DFT results

| Compound | Symmetry | Case | Theory | Remark | Effective mass of electrons [m_0] |
|---|---|---|---|---|---|
| Hf1 O9 Sr3 Ti1 Zr1 | #38 | +0.75% biaxial strain in the (100) plane | LDA | doubtful: the result may have an error that comes from the set-up or the analysis | 0.63 |
| cubic CsPbBr₃ | #221 | +1.5% shear strain between [110] and [001] | PBEsol+D3(BJ) | - | 0.20 |